AgCrTiS₄ (space group P2/m), Crᵢ⁰ defect, calculated in a cell of 28 atoms by HSE06 hybrid DFT (remark: doubtful) → calculated largest eigenvalue gap in the neighborhood of the Fermi level 0.599 eV
ordered InAs₀.₂Sb₀.₈ (space group Cm), In_Sb⁰ defect (site 2 of 4), 30-site supercell, all Δμ = 0 relative to the elemental phases by HSE06 hybrid DFT (remark: doubtful: it includes the strain energy of another functional's geometry) → E_f 2.0 eV
ZrTiTe₃ (010) surface (space group P2₁/m), film thickness 7.6 Å by HSE06 hybrid DFT → electron affinity 4.5 eV
ordered Cd₀.₅Hg₀.₅Te (space group Pmn2₁) by MS-PBEl → cell volume per atom 37 Å³ per atom
lithium cadmium borate (LiCdBO₃) (space group P1̄), (001) face, film thickness 16.5 Å by HSE06 hybrid DFT → γ_surf 0.3 J m-2
HfNbCS (space group P-6m2), (11-20) surface, 8.3 Å film by HISS (remark: doubtful: it includes the strain energy of another functional's geometry) → γ_surf 2.4 J m-2
ordered Ga₀.₄Al₀.₆ (101̄1) surface (space group R3̄m), film thickness 7.5 Å by HISS (remark: doubtful: it includes the strain energy of another functional's geometry) → γ_surf 0.7 J m-2
BeHgS₂ (space group R3m), Sb_Hg defect, 1 of 13 replaced by DFT-LDA (remark: doubtful: it includes the strain energy of another functional's geometry) → substitution energy E_sub 1.2 eV